{"compound": "free pair of neutral sodium and niobium atoms", "system": "lowest-lying state found, unrestricted orbitals", "method": "scalar-relativistic LDA", "remark": "unlike r2SCAN's", "net number of unpaired electrons at 0.2 Å": 0.00, "net number of unpaired electrons at 1.1 Å": 0.00, "net number of unpaired electrons at 2 Å": 4, "net number of unpaired electrons at 2.2 Å": 4, "net number of unpaired electrons at 2.4 Å": 4}
{"compound": "free pair of neutral phosphorus and cesium atoms", "system": "lowest-lying state found, unrestricted orbitals", "method": "scalar-relativistic r²SCAN", "net number of unpaired electrons at 0.6 Å": 2, "net number of unpaired electrons at 0.7 Å": 4, "net number of unpaired electrons at 0.8 Å": 4, "net number of unpaired electrons at 0.9 Å": 4, "net number of unpaired electrons at 1 Å": 4, "net number of unpaired electrons at 1.1 Å": 0.00}
{"compound": "free pair of neutral carbon and cobalt atoms", "system": "lowest-lying state found, unrestricted orbitals", "method": "scalar-relativistic r²SCAN", "net number of unpaired electrons at 0.8 Å": 1, "net number of unpaired electrons at 0.9 Å": 1, "net number of unpaired electrons at 1 Å": 1, "net number of unpaired electrons at 1.1 Å": 1, "net number of unpaired electrons at 1.2 Å": 1, "net number of unpaired electrons at 1.3 Å": 1}
{"compound": "free pair of neutral nitrogen and manganese atoms", "system": "lowest-lying state found, unrestricted orbitals", "method": "scalar-relativistic MP2", "remark": "unlike r2SCAN's", "net number of unpaired electrons at 0.5 Å": 0.00, "net number of unpaired electrons at 0.7 Å": 0.00, "net number of unpaired electrons at 0.8 Å": 0.00, "net number of unpaired electrons at 1.4 Å": 2}
{"compound": "free pair of neutral calcium and cesium atoms", "system": "lowest-lying state found, unrestricted orbitals", "method": "scalar-relativistic r²SCAN", "remark": "spin-contaminated, so the true ground state's may differ", "net number of unpaired electrons at 0.3 Å": 1}
{"compound": "neutral Si atom interacting with a second neutral Si atom in vacuum", "system": "lowest-lying state found, unrestricted orbitals", "method": "scalar-relativistic ωB97M-V", "remark": "unlike r2SCAN's", "net number of unpaired electrons at 0.125 Å": 2}
{"compound": "an isolated pair of neutral Rb atoms", "system": "lowest electronic state found, spin-unrestricted", "method": "scalar-relativistic Hartree-Fock", "remark": "unlike r2SCAN's", "net number of unpaired electrons at 1.1 Å": 4}
{"compound": "free pair of neutral indium and lutetium atoms", "system": "lowest-lying state found, unrestricted orbitals", "method": "scalar-relativistic r²SCAN", "net number of unpaired electrons at 0.4 Å": 4, "net number of unpaired electrons at 0.45 Å": 4, "net number of unpaired electrons at 0.5 Å": 4, "net number of unpaired electrons at 0.6 Å": 6, "net number of unpaired electrons at 0.7 Å": 4, "net number of unpaired electrons at 0.8 Å": 4}